{"formula": "AlNi", "sg": "Pm3̄m, no. 221", "case": "molybdenum-on-aluminum substitution (Mo(Al)), element-rich limits at μi = μi(pure element) or where a vacancy formation energy reaches zero, other compounds neglected", "xc": "optB86b-vdW on r2SCAN geometries", "remark": "not checked against measurements", "E_sol(Mo), Ni-rich, μ_Mo = E_bulk(Mo) [eV]": 0.97, "E_sol(Mo), Al-rich, μ_Mo = E_bulk(Mo) [eV]": 2.04}
{"formula": "interstitial Tl in amorphous SiO₂", "case": "charge state +1, EF at midgap, averaged over the lowest-energy site of each cell", "xc": "DFT-r2SCAN", "remark": "not checked against measurements; a learned potential made the glass", "formation energy with μ_Tl = E(bulk Tl) [eV]": -0.13, "solution energy (atomic Tl reference) [eV]": -2.21}
{"formula": "a-MgSiO₃", "case": "one H2 molecule, min.-energy site, 1 cell, d(center–nearest atom) = 2.22 Å in pristine glass, min. contact d(H···Mg) = 2.21 Å", "xc": "rev-vdW-DF2 on r2SCAN+rVV10 geometries", "remark": "not checked against measurements; a learned potential made the glass", "E(host + dissolved gas) − E(host) − E(free gas) [eV]": -0.08}
{"formula": "interstitially incorporated Co in H-containing amorphous SiOCN (11% H)", "case": "charge state +1, EF at midgap, averaged over the lowest-energy site of each cell", "xc": "r2SCAN+rVV10 on r2SCAN geometries", "remark": "not checked against measurements; the glass is a bond-switching model", "formation energy with μ_Co = E(bulk Co) [eV]": 2.51, "solution energy (atomic Co reference) [eV]": -2.38}